Calculated properties

Within r²SCAN, an O vacancy decorated with 2 H near the interface of amorphous SiO2 on amorphous InGaZnO4 (model no. 2) (d_int = 5.7 Å (in a-SiO2, from interface #1)) (remark: one site in one model; shallow levels aren't counted; the passivant doesn't stay bonded at the defect; includes a wider rearrangement of the stack; its depth differs with its charge) is found to have a stable charge with the Fermi level at the VBM of amorphous InGaZnO4 of 4 e and a stable charge with the Fermi level at the CBM of amorphous InGaZnO4 of 0.00 e. a dangling bond on a Ge atom bound to three Si atoms in the vicinity of the unstrained Si0.75Ge0.25(001)–SiO2 interface (depth in Si0.75Ge0.25 = 0.6 Å, relative to interface 2) was studied in TASK (remark: one site in one model; one charge is only metastable; the same calculation in HSE06 failed its lab check on Si and SiC), where its transition level above valence band of Si0.75Ge0.25 (+1/0) equals -0.56 eV. a single Cl2 molecule on suspended single-layer h-BN containing a one-ring, six-atom vacancy with 6 singly H-terminated edge atoms was studied in HSE06-D3(BJ) on r2SCAN+rVV10 geometries (remark: r2SCAN+rVV10 missed its lab check on the few such cases measured; the molecule can also react with the sheet), where its adsorption energy (in its physisorption well, negative if bound) equals -0.220 eV. A surface Hf atom (bonded to 5 O, and to F of the adsorbate; 1.0 Å below the adsorbate-free surface's top heavy atom) beside the adsorbed product of the step MoF6 → MoF5* + F* on bare monoclinic HfO2(-111) (coverage 0.76 per nm²) was studied in PBEsol ΔSCF on r2SCAN+rVV10 geometries (remark: its lab check passed, but had no case like this; the product may have lower forms; less sure for a transition metal in a compound), where its core-level Hf 4f7/2 binding-energy shift (relative to the substrate's own line) equals 0.53 eV. The reaction O-H* + AlCl3 → O-AlCl2* + HCl on methylated amorphous SiO2 (a model of SiOCH), with 2.8 Si-CH3 and 1.4 OH per nm² (1.45 nm² cell, gas at 10 Pa) was studied in transition-state theory on HSE06-D3(BJ)//r2SCAN+rVV10 (remark: r2SCAN+rVV10 missed its lab check on sticking probabilities; a lower path may exist; one patch of a glass that a learned potential made; the slab may have a lower form), where its Arrhenius activation energy of the reaction from the adsorbed state (250 °C) equals 0.70 eV, its log10 of the rate constant of the reaction from the adsorbed state in s⁻¹ (250 °C) equals 6.1, its log10 of the reverse rate constant in s⁻¹ (250 °C) equals 11.5 and its log10 of the reaction probability per collision (250 °C) equals 0.0. Oxygen atoms inserted at random interstitial positions in hexagonal Ru (P6_3/mmc) (N_defects/N_sites = 12.0/100) was studied in PBEsol, where its typical distance from O to the nearest O equals 2.62 Å, its typical distance from O to the nearest Ru equals 1.92 Å and its typical distance from Ru to the nearest Ru equals 2.53 Å. An O atom (bonded to 2 In and 1 Zn; to 2 In and 2 Zn without the defect; 1.65 Å from the defect) at an O vacancy holding two H (charge +2; as one H on metal and a hydroxyl; the missing O was bonded to 2 In and 1 Ga; nearest metals In at 2.1 Å, In at 2.4 Å, Ga at 2.4 Å, Ga at 3.2 Å and Zn at 3.5 Å) in a-In–Ga–Zn–O with cation ratio In:Ga:Zn = 3:1:2 was studied in r²SCAN (remark: such values missed their lab check; a learned potential made the glass; the sign means little, as η is near 1), where its quadrupole coupling C_Q of ¹⁷O equals 4.12 MHz and its field-gradient asymmetry η equals 0.96. Within ωB97M-V/SMD//B3LYP-D4, the third transition state in the aqueous cleavage of the Ta-O bond of TaO(OH)2-OTaO(OH)2 (a cluster model of Ta2O5) by HF with H3O⁺ (3 further explicit waters, etchant at 1 mol/L, its parts already together, a path on which the metal first binds the new group; at this point: Ta-O breaks) is found to have a Ta-O Wiberg bond order (bond to the leaving group) of 0.04, an intrinsic atomic orbital charge on the central Ta of 2.11 e and an intrinsic atomic orbital charge on the leaving O of -0.75 e. Within G0W0 from r2SCAN + r2SCAN relaxation energies, Zr substituting for Y in Y3Al5O12 garnet (remark: less sure for a partly filled d or f shell; a charge may not be stable; the carriers may be the host's own; the host's gap may be too narrow; a doubtful quasiparticle; not converged with the cell's size; not checked against measurements) is found to have a transition level above valence band (0/-1) of 6.83 eV. the conversion of adsorbed CH3CHO and adsorbed oxygen into adsorbed CH3CO and adsorbed OH on Mo(110) was studied in harmonic transition-state theory on optB88-vdW//rev-vdW-DF2 (remark: the same calculation in rev-vdW-DF2 missed its lab check on barriers; a lower path, on which other bonds change too, may exist), where its log10 of the forward rate constant in s⁻¹ (200 °C, per site at unit coverages) equals -2.8, its log10 of the forward rate constant in s⁻¹ (300 °C, per site at unit coverages) equals 0.0, its log10 of the forward rate constant in s⁻¹ (400 °C, per site at unit coverages) equals 1.9 and its log10 of the backward rate constant in s⁻¹ (300 °C, per site at unit coverages) equals 4.6. Within harmonic transition-state theory on optB88-vdW//rev-vdW-DF2, the reaction CH3CH2C* → CH3CHC* + H* on Ni/Si-terminated NiSi(010) (axes b < a < c) (remark: the same calculation in rev-vdW-DF2 missed its lab check on barriers) is found to have a log10 of the forward rate constant in s⁻¹ (200 °C) of 7.0, a log10 of the forward rate constant in s⁻¹ (300 °C) of 8.0, a log10 of the forward rate constant in s⁻¹ (400 °C) of 8.7 and a log10 of the backward rate constant in s⁻¹ (300 °C, per site at unit coverages) of 5.8. Within RPBE//rev-vdW-DF2, the reaction HMe-amd* → Me-amd* + H* on Al/Sc-terminated Al3Sc(111) (HMe-amd: N,N'-dimethylacetamidine, Me-amd: N,N'-dimethylacetamidinate) (remark: not checked against measurements) is found to have a reaction energy (each species adsorbed separately) of -0.36 eV. The reaction H* + H* → H2(g) (recombinative desorption) at neighbouring atoms of two dimers in one row (Si-H and C-H) on H/Si(001)-(2×1) (surface cell area 2.36 nm²) was studied in transition-state theory on HSE06-D3(BJ)//r2SCAN+rVV10 with a CCSD(T) cluster correction (remark: r2SCAN+rVV10 missed its lab check on barriers), where its log10 of the rate constant of crossing the barrier in s⁻¹ (400 °C) equals -10.5, its log10 of the rate constant of crossing the barrier in s⁻¹ (600 °C) equals -5.0, its log10 of the rate constant of crossing the barrier in s⁻¹ (800 °C) equals -1.5 and its log10 of the rate constant of crossing the barrier in s⁻¹ (1000 °C) equals 1.0. Within rev-vdW-DF2, dissociation of adsorbed CN into adsorbed C and N atoms on the Si/Ti-terminated Ti5Si3(0001) surface (remark: the program warned about an electronic state) is found to have a C-N distance in the transition state (breaking bond) of 1.93 Å, a magnitude of the transition state's imaginary frequency (rigid slab) of 354 cm-1, a net Bader charge on the adsorbate in the transition state of -2.76 e and a zero-point correction to the forward barrier of -0.06 eV. Within ωB97M-V//ωB97X-D3(BJ), the gas-phase dissociation RuCpH(CO)2⁻ → RuCp(CO)2⁻ + H (remark: not checked against measurements; the ion is at best metastable; a dipole-bound anion wouldn't show in this basis) is found to have a dissociation energy at 0 K of 1.37 eV. gaseous Al2I6 in the saturated vapor over solid Al2I6 (molecular crystal, space group P21/c, Z = 2 in the primitive cell) was studied in rev-vdW-DF2 (remark: this method missed its lab check on differences between like compounds; melting and decomposition are ignored; a very soft mode may overstate the entropy and pressure; this functional's sublimation energies depend on the pseudopotentials), where its mole fraction (at the temperature where the vapor pressure is 1 Torr) equals 0.80. Within rev-vdW-DF2, Rh(CH3C(CH2)CH3)Cl2 on Al/Rh-terminated RhAl(110) (remark: some starts fell apart, so it may be short-lived) is found to have a longest Rh-Cl bond length within the adsorbate of 2.42 Å. CH2C(N)CH2O(ads) → CH2C(N)CHO(ads) + H(ads) on the Cu(111) surface was studied in RPBE//rev-vdW-DF2 (remark: not checked against measurements), where its reaction energy (each species adsorbed separately) equals -0.32 eV. Within r2SCAN on r2SCAN+rVV10 geometries, a surface Si atom (bonded to 2 Si and Ge, and to O of the adsorbate; 2.5 Å below the adsorbate-free surface's top heavy atom) beside reacted O3 (split into 3 × O (on Si)) on Si0.5Ge0.5(100) with Si–OH and Ge–H on every dimer, alternating sides along the dimer row (adsorbed at an areal density of 0.82/nm²) (remark: one random arrangement of the alloy; other products may be lower) is found to have a Bader charge of Si (ground state) of 1.00 e and a Bader charge of Si (with the core hole, counting its charge) of -0.10 e. Interstitial Zr in diamond cubic Si (Fd-3m) (charge +2, spin 1, about C3v symmetry, nucleus: Si with 4 Si at 2.33 to 2.36 Å, 4.85 Å from the atom with the most spin, mean of 3 alike) was studied in PBEsol on HSE06 geometries (remark: the isotropic part lacks core polarization), where its isotropic ²⁹Si hyperfine coupling a equals -7.82 MHz and its axial ²⁹Si hyperfine coupling b (A∥ = a + 2b) equals -0.72 MHz. the gas-phase dissociative electron attachment e⁻ + BCl2(OEt) → BCl2⁻ + OEt was studied in ωB97M-V//ωB97X-D3(BJ) (remark: not checked against measurements; a structure keeps a stray imaginary mode), where its thermochemical threshold energy at 0 K equals 4.42 eV. Within harmonic transition-state theory on rev-vdW-DF2, SiClI* → SiCl* + I* on the Si-terminated CoSi2(111) surface (remark: this method missed its lab check on barriers; the saddle has no imaginary mode on a rigid slab) is found to have a log10 of the forward rate constant in s⁻¹ (200 °C) of 10.3, a log10 of the forward rate constant in s⁻¹ (300 °C) of 10.7, a log10 of the forward rate constant in s⁻¹ (400 °C) of 11.0 and a log10 of the backward rate constant in s⁻¹ (300 °C, per site at unit coverages) of 7.3. Ru in an interstitial position in orthorhombic As1 Ge1 Se1 (Pnna) was studied in r2SCAN+rVV10 with HSE06 band edges (remark: a lower state may be missing; a further charge may be stable), where its highest stable charge equals 2 e. the change from [MoO2Cl(OH)(H2O)2] (distorted octahedron, spin multiplicity 1) to [MoO2Cl(OH)(H2O)] (trigonal bipyramid, spin multiplicity 1) in aqueous medium (equation balanced using liquid H2O) was studied in ωB97M-V/SMD//B3LYP-D4 with no outer waters (remark: not checked against measurements), where its standard Gibbs energy change at 25 °C equals 10.3 kJ/mol. Within LAK ΔSCF on r2SCAN geometries, a Ti atom (bonded to 1 O at 2.05 Å and 5 N at 2.08 to 2.15 Å; bonded to the added O; 4.2 Å into the electrode from the electrode's outer plane) at interstitial O (2.4 Å into the electrode from the electrode's outer plane) in a stack of TiN(001)/monoclinic ZrO2(010)/TiN(001) capacitor with excess oxygen (5.5 atoms/nm²) (remark: atoms' shifts narrowly missed their lab check; one small model of the interface; includes a wider rearrangement of the stack; atoms move off their sites) is found to have a core-level Ti 2p3/2 binding energy (from the Fermi level, calibrated to one measured line) of 455.01 eV and a core-level Ti 2p binding-energy shift (relative to the mean line inside the electrode without the defect) of 0.09 eV. Within r²SCAN, substitutional S on the As site at the As core of a Lomer dislocation in cubic As1 Ga1 (F-43m) (Burgers vector 1/2⟨110⟩, line along ⟨110⟩, glide plane (001), core structure: 5/7 ring, one defect per 16.0 Å of line) (remark: this method missed its lab check in Si; the clean dislocation would itself be charged; includes the potential of a charged line, which depends on the cell; the crystal between the cell's cores is strongly sheared) is found to have a binding energy to the dislocation (positive if they attract, charge +1) of 0.39 eV. monoclinic Ba1 Bi2 Pd2 (P2_1/m) (relaxed using the r2SCAN functional, b the shortest axis and c the longest) was studied in r2SCAN + spin-orbit coupling (remark: without dispersion, so weakly bound layers or chains may lie too far apart), where its mean Fermi velocity equals 4.55 ×10⁵ m/s. Within harmonic transition-state theory on RPBE//rev-vdW-DF2, the dissociation step WO(N(CH3)2)(ad) → WO(ad) + N(CH3)2(ad) on the W(110) slab is found to have a log10 of the forward rate constant in s⁻¹ (200 °C) of 0.2, a log10 of the forward rate constant in s⁻¹ (300 °C) of 2.5, a log10 of the forward rate constant in s⁻¹ (400 °C) of 4.0 and a log10 of the backward rate constant in s⁻¹ (300 °C, per site at unit coverages) of 9.6. gaseous AlMe2(NHMe) (name: dimethyl(methylamido)aluminium) was studied in ωB97M-V//ωB97X-D3(BJ) (remark: the ion is at best metastable), where its Al 3p share of the extra electron's orbital in the relaxed anion equals 40 %, its Al 3s share of the extra electron's orbital in the relaxed anion equals 14 %, its H 1s share of the extra electron's orbital in the relaxed anion equals 7 %, its N 2p share of the extra electron's orbital in the relaxed anion equals 5 %, its C 2s share of the extra electron's orbital in the relaxed anion equals 4 % and its share of the extra electron's orbital in the relaxed anion that lies outside the free atoms' occupied shells equals 27 %. Within HSE06-D3//r2SCAN+rVV10, hexafluorobutadiene adsorbed on hydroxylated wurtzite ZnO(10-10), with 3.0 terminal OH, 3.0 bridging OH and 3.0 H2O per nm² (molecular adsorbate, areal density 0.75 nm⁻²) (remark: not checked against measurements; at best metastable, as a reacted form is lower in r2SCAN+rVV10) is found to have an adsorption energy (negative if bound) of -0.43 eV. Within r2SCAN-D4//PBE0-D3(BJ), the gas-phase reaction YCp3 + HF → YCp2F + CpH (remark: not checked against measurements) is found to have a reaction enthalpy at 298 K of -46.0 kJ/mol. Within r²SCAN, an O atom (bonded to 2 In and 1 Zn; 2.86 Å from the defect) at an O vacancy (charge +2; the missing O was bonded to 1 In, 1 Ga and 1 Zn; nearest metals Zn at 2.0 Å, Ga at 2.3 Å, In at 2.5 Å, Ga at 3.1 Å and Ga at 3.3 Å) in amorphous InGaZnO4 (remark: not checked against measurements; a learned potential made the glass; without the cell's charged background, about 0.2 eV higher per unit of positive charge; with the core hole its sign may differ) is found to have an initial-state O 1s binding-energy shift (relative to its element's mean in the defect-free film) of -0.33 eV and an initial-state O 1s binding-energy shift (relative to the same atom without the defect) of 0.29 eV.